Computed values

monoclinic HfO₂, S-for-O substitution neighboring a Ca-for-Hf substitution (S_O–Ca_Hf), charge -1, spin 1/2, on the O site with 3 Hf at a mean 2.08 Å, about C1 symmetry, nucleus: Hf with 7 O at 2.05 to 2.25 Å and 1 S at 2.75 Å, 2.75 Å from the atom with the most spin by r²SCAN on HSE06 geometries (remark: this charge is never the stable one; the isotropic part lacks core polarization) -> ¹⁷⁷Hf Fermi contact hyperfine interaction -11.0 MHz, ¹⁷⁷Hf anisotropic hyperfine parameter b (A∥ = a + 2b) 0.30 MHz
zircon-type HfSiO₄, Y-for-Hf substitution neighboring Si on the Hf site (Y_Hf–Si_Hf), charge 0, spin 1/2, about Cs symmetry, nucleus: Hf with 8 O at 2.08 to 2.29 Å, 4.13 Å from the atom with the most spin by DD-PBE0 on HSE06 geometries (remark: a lower, rearranged state exists; the isotropic part lacks core polarization) -> ¹⁷⁷Hf Fermi contact hyperfine interaction -1.51 MHz, ¹⁷⁷Hf anisotropic hyperfine parameter b (A∥ = a + 2b) 0.14 MHz
HfZrO4 (Pc), C on O's site next to C on O's site, polar orthorhombic phase, Hf and Zr in alternate (001) planes, charge +1, spin 1/2, on the O site with 2 Hf and 2 Zr at a mean 2.19 Å and the O site with 2 Hf and 2 Zr at a mean 2.19 Å, about C1 symmetry, nucleus: Hf with 6 O at 2.03 to 2.26 Å and 1 C at 2.43 Å, 2.43 Å from the atom with the most spin by DD-PBE0 on HSE06 geometries (remark: hardly checked against measurements for such a metal; this charge is never the stable one; the isotropic part lacks core polarization) -> ¹⁷⁷Hf Fermi contact hyperfine interaction -11.8 MHz, ¹⁷⁷Hf anisotropic hyperfine parameter b (A∥ = a + 2b) -0.53 MHz
monoclinic Ga₂O₃, vacancy on the Ga sublattice neighboring a Hf-for-Ga substitution (V_Ga–Hf_Ga), charge -1, spin 1/2, on the Ga site with 4 O at a mean 1.84 Å and the Ga site with 4 O at a mean 1.84 Å, about Cs symmetry, nucleus: Hf with 6 O at 2.04 to 2.08 Å, part of the defect, 3.74 Å from the atom with the most spin by DFT-HSE06 (remark: this charge is never the stable one; the isotropic part lacks core polarization) -> ¹⁷⁷Hf Fermi contact hyperfine interaction -0.40 MHz, ¹⁷⁷Hf anisotropic hyperfine parameter b (A∥ = a + 2b) 0.06 MHz